Calculated properties

DFT-PBE gives Cu2SSe (P3m1) (at 20 GPa) a density of states within about 0.4 eV of the Fermi level of 0.290 states/eV per atom.
DFT-PBEsol gives Hg4S2TeSe (P-4m2) a density of 7.805 g/cm³, a mean distance to the nearest neighbour of 2.613 Å, a lattice constant a of 4.330 Å, a lattice constant c of 24.35 Å and a mean distance from the Hg site to its 4 nearest neighbours of 2.649 Å.
PET-OMat-S (machine-learned potential) gives rubidium manganese telluride (RbMnTe2) (No. 119) (-1.5% (001) biaxial strain) an energy relative to the unstrained cell of 0.751 meV/atom and a mean in-plane stress, positive in tension of -0.216 GPa.
DFT-PBE predicts that a nanosheet of bismuth sulfide (Bi2S3) has a lattice constant a of 4.052 Å, a mean distance to the nearest neighbour of 2.797 Å, a height between the outermost atoms of 6.635 Å, a shortest distance from Bi to its first shell of neighbours of 2.746 Å and a longest distance from Bi to its first shell of neighbours of 3.001 Å.
DFT-PBEsol predicts that SnGeTi2O8 (No. 143) (under 6 GPa pressure) has a calculated band gap of 3.65 eV.
PBEsol+U gives ZnSO4 (No. 216) a calculated band gap of 5.18 eV.
PET-MAD-S 1.6 (machine-learned potential) gives Ba2YTaF12 (C222) a volume of 15.4 Å³ per atom.
MS2 predicts that Ta2VNbO10 (Amm2) (at 15 GPa) (remark: doubtful) has a mean electron mass of 1.87 electron masses.
DFT (LDA) predicts that BaPbH4 (P-6m2) (on the lattice of SrPbH4) has a mean distance to the nearest neighbour of 2.337 Å and a mean distance from the Ba site to its 3 nearest neighbours of 2.300 Å.
PET-MAD-S 1.6 (machine-learned potential) gives SiGe5N8 (I-4) (+1.5% biaxial strain in the (001) plane) a volume of 11.1 Å³ per atom.
DFT-HSE06 predicts that ordered Sn0.25Ge0.75Se (No. 6) has a calculated smallest direct gap of 1.306 eV.
PET-MAD-S 1.6 (machine-learned potential) gives MgZnGeSb2 (P-6m2) an elastic constant C44 of 2.75 GPa and a Poisson's ratio (Hill average) of 0.397.
DFT-HSE06 predicts that lanthanum lutetium scandium oxide (LaLuSc2O6) (No. 164) (under biaxial strain of +1% in the (0001) plane, other dimensions fixed) has a calculated band gap of 4.81 eV.
DFT-r2SCAN gives ZnSiN2 (R-3m) (+3.6% shear strain between [0001] and [11-20]) a mean electron mass of 0.38 electron masses.
DFT-PBEsol gives manganese gallium aluminum boride (Mn4GaAlB4) (No. 12) (under biaxial strain of +1.5% in the (010) plane, other dimensions fixed) a net moment of 0.20 μB per atom.
DFT-PBE predicts that the Be-Fe-Al compound Be5Fe2Al4 (No. 12) (+2.4% (001) biaxial strain) has a density of states within about 0.4 eV of the Fermi level of 0.382 states/eV per atom, an energy relative to the unstrained cell of 11.60 meV/atom and a mean in-plane stress, positive in tension of 6.627 GPa.